Simulation summary

DFT (PBEsol) predicts that θ-Al2O3 (C2/m) has a smallest interatomic separation of 1.763 angstrom.
DFT (PBEsol) gives In3PAsSb (Cm) a smallest interatomic separation of 2.552 angstrom.